Crystal & Space group & Case & Method & Result \\
\hline
hexagonal CoGe2IrMn2 & P-6m2 & - & RPBE & density of states within about 0.4 eV of the Fermi energy 0.697 states/eV per atom; spin polarization near the Fermi level -9.73 %; maximum site-projected spin moment 2.902 μB \\
rhombohedral PbSSnTe & R3m & - & PBE & unit-cell edge length a 4.390 Å; lattice parameter c 21.58 Å \\
Ge2Sb2S5 & P-3m1 & - & r2SCAN+rVV10 & volume per atom 22.1 Å3/atom \\
monoclinic ordered MgSe0.4Te0.6 (100) & C2/m & 4.6 Å film & PBE0@PBE & electron affinity χ 3.31 eV \\